Calculated properties

compound & space group & system & functional & remark & result \\
\hline
AlAs & - & Ar at an interstitial site, μ_i = μ_i(pure element) for every species & DFT-HSE06 & a lower state may be missing; not checked against measurements & energy of defect formation with the Fermi level at the gap centre 4.68 eV; q minimizing the formation energy E_f(q) at E_F = E_g/2 above the VBM 0.00 e; formation energy at the VBM for charge state 0 4.68 eV \\
free-standing 2H-WSe2 monolayer with an Pd interstitial inside the layer & - & - & DFT-HSE06 & the same atoms are lower as another defect; such values missed their lab check & (2+/1+) CTL above the VBM -0.22 eV; (2+/1+) CTL below the CBM 2.29 eV; defect level ε(+2/+1) with respect to the vacuum level -5.69 eV; (1+/0) CTL above the VBM 0.58 eV; (1+/0) CTL below the CBM 1.49 eV; defect level ε(+1/0) with respect to the vacuum level -4.89 eV \\
samarium-doped Hf0.5Zr0.5O2 in the polar Pca2_1 phase, Sm on 18.8% of cation sites with compensating V_O on 4.69% of O sites & - & no applied stress, one SQS realization with cell contents Hf13Zr13Sm6O61 & DFT-HSE06 & the polar phase is strongly distorted; a more distorted form of the stress-free polar phase is lower & direction-averaged clamped-strain static permittivity 24.9; long-axis (a) static dielectric constant, strain-clamped 21.2; ε_b at fixed strain (static) 24.4; κ along the polar axis c (static, fixed strain) 29.0 \\
Si-O bond breaking by aqueous HF etchant in a Si(OH)3-OB(OH)2 cluster model of BSG (borosilicate glass) & - & 3 added explicit waters, c(etchant) = 1 mol/L, along the associative path & ωB97M-V/SMD//B3LYP-D4 & this method missed its lab check; the change with temperature is unreliable & Gibbs free energy barrier at 80 °C (largest rise from the reactants or any preceding minimum) 74.8 kJ mol⁻¹; common logarithm of the transition-state theory (TST) rate per bond per second in 1 molar etchant at 80 °C 1.8 \\
second transition state in the aqueous cleavage of the Si-N bond of SiCl(OH)2-NHSiH3 (a cluster model of nitride with leftover Cl) by water & - & 3 further explicit waters, in pure water, associative path; at this point: H transfer & B3LYP-D4/C-PCM & - & Si–N(leaving group) distance 1.722 Å; magnitude of the imaginary vibrational frequency 366 cm-1 \\
SiH2OCH(CH2N(CH3)2)(CH3) adsorbed on Ni/Si-terminated NiSi(010) (axes b < a < c) & - & - & optB88-vdW//rev-vdW-DF2 & the same calculation in rev-vdW-DF2 missed its lab check & formation energy referenced to gas-phase CH4, NH3, H2O, SiH4 and H2 1.90 eV \\
InP(001)-(2×2), H-covered & - & reaction Ga(C2H5)3(g) + H* → Ga(C2H5)2* + C2H6(g) (exchange with a surface group; the molecule's C atom bonds to the surface group's H atom, and the rest of the molecule stays on the surface) at a surface P atom, every dimer bearing a single H, lateral cell area of 1.39 nm² & transition-state theory on r²SCAN+rVV10 & not checked against measurements & log10[k(400 °C)/s⁻¹], starting from the adsorbed state 6.1; log10[k(550 °C)/s⁻¹], starting from the adsorbed state 7.3; log10[k(700 °C)/s⁻¹], starting from the adsorbed state 8.1 \\
an N dangling bond (backed by two Si) near the interface of Si3N4 on Si(001) & - & 3.4 Å into the amorphous Si3N4 from interface 1 & DFT-HSE06 & one site in one model; one charge is only metastable; the glass itself may hold the carrier; this method missed its lab check & 0/-1 trap level above the silicon valence band edge -0.29 eV \\
near-interface Ge dangling bond with two Si and one Ge back-bonds at SiO2 on strain-relaxed Si0.5Ge0.5(001) & - & distance from interface 1 into the Si0.5Ge0.5: 1.4 Å & DFT-HSE06 & one site in one model; this method failed its lab check on Si and SiC & trap energy E_T − E_V for the +1/0 transition, with respect to the Si0.5Ge0.5 valence band 0.03 eV; depth of the (+1/0) level below the Si0.5Ge0.5 conduction band minimum 0.90 eV; Fermi level above the amorphous SiO2 VBM at which charge states +1 and 0 have equal formation energy 4.31 eV; trap level (+1/0) below E_C of a-SiO2 3.16 eV; trap energy E_T − E_V for the 0/-1 transition, with respect to the Si0.5Ge0.5 valence band 0.61 eV; depth of the (0/-1) level below the Si0.5Ge0.5 conduction band minimum 0.32 eV \\
TiF4 adsorbed on Si-terminated TiSi2(111) (Strukturbericht C54) & - & - & detailed balance with unit sticking on r²SCAN+rVV10//rev-vdW-DF2 & the same calculation in rev-vdW-DF2 missed its lab check on binding energies & log10 k_des(200 °C) in s⁻¹ 12.4; log10 k_des(300 °C) in s⁻¹ 12.8; log10 k_des(400 °C) in s⁻¹ 13.0 \\
(31-40)-oriented 180° domain wall in SiC with the wurtzite structure & - & array of kinks spaced 3.5 cells apart on an IDB*, wall moves as the kinks move & r²SCAN+rVV10 & not checked against measurements & σ_DW 530.5 mJ/m²; DW migration barrier (whole wall, one step) 281.3 mJ/m²; zero-barrier field for rigid domain-wall motion at 0 K 37 MV/cm; ΔP across the domain wall 382.8 μC cm⁻² \\
Os & P63/mmc & free-standing 0.81 nm diameter [2-1-10] nanowire, 10 atoms per repeat & RPBE on rescaled r²SCAN geometries & this method missed its lab check on elements' work functions & Φ 4.86 eV \\
bare NiAl(110) & - & surface Al atom (bonded to 6 Ni and 4 Al, and to Mg of the adsorbate; 0.1 Å below the adsorbate-free surface's top heavy atom) beside intact adsorbed MgCp2, coverage 1.08 per nm² & r²SCAN on r²SCAN+rVV10 geometries & partly dissociated, with a bond stretched by over 18% & ground-state Bader charge of Al 1.50 e; Bader charge of Al with the core hole (hole charge included) -0.20 e \\
isolated neutral Ne–Co atom pair & - & most stable electronic state found within the spin-unrestricted approach & scalar-relativistic MP2 & less sure, as one determinant describes the pair poorly; unlike r2SCAN's & net number of unpaired electrons at 1.6 Å 1 \\
gas-phase electron–AlCl(SH) collision process yielding the Al(SH)⁺ fragment ion, a neutral Cl atom and 2 free electrons & - & - & PBE0-D3(BJ)//ωB97X-D3(BJ) & not checked against measurements & thermochemical threshold E_th(0 K) 11.87 eV \\
a-InGaZnO (In:Ga:Zn = 2:1:3) & - & Zn atom (bonded to 4 O; 3.62 Å from the defect) at an O vacancy holding two H (charge 0; as two H on metals; the missing O was bonded to 1 In and 2 Zn; nearest metals Zn at 2.2 Å, In at 2.2 Å, Zn at 2.4 Å, In at 2.9 Å and Zn at 3.2 Å) & DFT-r2SCAN & such values missed their lab check; a learned potential made the glass & ⁶⁷Zn quadrupolar coupling constant C_Q 20.3 MHz; quadrupolar asymmetry parameter η_Q 0.56 \\
amorphous InGaZnO4 of low density (5.53 g/cm³) & - & O atom (bonded to 1 In, 1 Ga and 2 Zn; 3.40 Å from the defect) at interstitial H (charge +1; as a hydroxyl; nearest metals In at 2.6 Å, In at 2.7 Å, Zn at 2.8 Å, Zn at 3.0 Å and In at 3.1 Å) & DFT-r2SCAN & such values missed their lab check; a learned potential made the glass & ¹⁷O quadrupolar coupling constant C_Q -1.70 MHz; quadrupolar asymmetry parameter η_Q 0.68 \\
a 5-atom Zn cluster on bare AlN(10-10) & - & lowest form found, unreacted with the surface & DFT-PBEsol & the same calculation in r2SCAN+rVV10 missed its lab check & energy gain per atom on clustering of isolated adatoms (positive if clustering is favorable) 0.25 eV; energy required to detach a single atom from the cluster onto the bare surface as an isolated adatom 0.83 eV; per-atom energy with the bulk metal as zero 0.36 eV; cohesive energy per atom of the adsorbed cluster, including its bonding to the surface, vs. free atoms (positive = bound) 1.22 eV; ΔE of fission into supported clusters of size 3 and 2 1.09 eV \\
gaseous SnCl2(AsH3)⁻ & - & doublet, in loosely held pieces, anion of: (arsine)dichlorotin & ωB97X-D3(BJ) & - & Hirshfeld charge q(Sn) -0.07 e; net charge on each Cl atom from Hirshfeld population analysis -0.40 e; unpaired spin population on tin from Hirshfeld analysis 0.78; Hirshfeld spin population on each Cl atom 0.05 \\
Si & - & N at an interstitial site, total magnetic moment 1 μB for q = 0 and 0 μB for q = -1, metastable configuration at q = -1 & HISS & such barriers missed their lab check, and real ones can be far lower & E_b,n (classical, CC diagram, q = 0 before capture) 0.03 eV; Marcus barrier height for electron trapping at the defect with charge 0 0.03 eV; Marcus-theory energy barrier to hole capture, initial charge -1 1.43 eV \\
BPSG oxide with atomic ratios B/Si = 3/14 and P/Si = 2/14 (simulation cell Si28B6P4O75) & - & reaction P-O + H2 → P-H + H-O of one molecule with one P-O bond, attack on the P of one PO4 unit, at a 1.57 Å bond selected for a low-lying product, leaving O shared by 1 P and 1 Si at an angle of 163° & r²SCAN+rVV10 & the glass is a bond-switching model & ZPE correction to the energy of the reactant complex (relative to the isolated molecule and pristine glass) 0.07 eV; zero-point energy correction to the reaction energy (relative to the free gas and the empty glass) 0.28 eV \\
β-Si3N4 & - & Au replacing Si, defect charge 0, electron spin 1/2, point symmetry ~C1 & PBEsol on HSE06 geometries & the ground state is unsure & total net spin on gold atoms 0.26 electrons; total net spin on nitrogen atoms 0.69 electrons; total net spin on silicon atoms 0.05 electrons \\
one molybdenum atom on an unsupported, defect-free monolayer of 1T-HfSe2 & - & - & RPBE on r²SCAN+rVV10 geometries & not checked against measurements & through-sheet diffusion barrier from where the atom lands 1.76 eV \\
clean Ru(0001) surface & - & Cl atom (in Cl2Si; bonded to Si, and to Ru of the surface) of reacted SiH2Cl2 (split into Cl2Si (on Ru) and 2 × H (on Ru)), surface coverage 0.99 nm⁻² & r²SCAN on r²SCAN+rVV10 geometries & other products may be lower & ground-state Bader charge of Cl -0.67 e; Bader charge of Cl with the core hole (hole charge included) -0.09 e; increase in the adsorbate's Bader electron population with the core hole (an overestimate of the charge transfer) 0.72 \\
a-InGaZnO (In:Ga:Zn = 3:1:2) & - & In atom (bonded to 6 O; to 5 O without the defect; 2.81 Å from the defect) at interstitial H (charge +1; as a hydroxyl; nearest metals Zn at 2.5 Å, Ga at 2.5 Å, In at 2.6 Å, In at 2.8 Å and In at 2.9 Å) & HSE06 on r²SCAN geometries & such values missed their lab check, which had only other elements; a learned potential made the glass & ¹¹⁵In quadrupolar coupling constant C_Q -112 MHz \\
gas-phase ion-pair formation e⁻ + HfH(vinyl)3 → HfH(vinyl)2⁺ + C2H3⁻ + e⁻ & - & - & ωB97M-V//ωB97X-D3(BJ) & not checked against measurements & thermochemical threshold E_th(0 K) 9.21 eV \\
individual Sc atom on a substrate-free, vacancy-free h-BN single layer & - & - & HSE06+rVV10 on r²SCAN+rVV10 geometries & not checked against measurements; assumes that the spin changes freely & through-sheet diffusion barrier from where the atom lands 5.43 eV \\
the reaction H2* + Cl* → HCl* + H* on Rh(111) precovered with 4.0 Cl per nm² & - & 1.01 nm² cell & harmonic transition-state theory on RPBE//rev-vdW-DF2 & a stray imaginary mode, so a lower structure may lie near; DFT didn't follow the whole path & 200 °C forward rate constant per site at unit coverages, log10(k/s⁻¹) 8.1; 300 °C forward rate constant per site at unit coverages, log10(k/s⁻¹) 9.1; 400 °C forward rate constant per site at unit coverages, log10(k/s⁻¹) 9.9 \\
interstitially incorporated Cu in amorphous Si3N4 & - & q = +1, mean over supercells & r²SCAN+rVV10 on r²SCAN geometries & not checked against measurements; a learned potential made the glass; the guest binds to a flaw of the glass in some cells & energy barrier to migrate 10 Å from the most stable site 2.58 eV \\
RuAl & No. 221 & P hopping between interstitial positions, at the energy maximum along the 3D migration pathway, 2 Al and 4 Ru around P, host Al pushed off regular sites & DFT-r2SCAN & - & q_Bader(P) -0.84 e; V_Bader(P) 13.6 Å3 \\
the reaction acac* → CH3C(O)CC(CH3)O* + H* on Ir(211) & - & acac: acetylacetonate & harmonic transition-state theory on rev-vdW-DF2 & this method missed its lab check on barriers & decadic logarithm of the forward rate coefficient in s⁻¹ at 200 °C 8.3; decadic logarithm of the forward rate coefficient in s⁻¹ at 300 °C 9.2; decadic logarithm of the forward rate coefficient in s⁻¹ at 400 °C 9.8; 300 °C reverse rate constant per site at unit coverages, log10(k/s⁻¹) 4.9 \\
amorphous ternary oxide containing gallium and zinc in a mole ratio of 1 to 5 & - & O atom (bonded to 2 Ga and 1 Zn; 3.69 Å from the defect) at an O vacancy holding two H (charge +2; as one H on metal and a hydroxyl; the missing O was bonded to 4 Zn; nearest metals Zn at 2.1 Å, Zn at 2.2 Å, Zn at 2.3 Å, Zn at 2.8 Å and Zn at 3.7 Å) & DFT-r2SCAN & not checked against measurements; a learned potential made the glass; without the cell's charged background, about 0.2 eV higher per unit of positive charge; with the core hole its sign may differ & initial-state oxygen 1s core-electron binding energy minus its mean value in the film without defects 0.27 eV; initial-state oxygen 1s core-electron binding energy minus that of the same atom without the defect 0.05 eV \\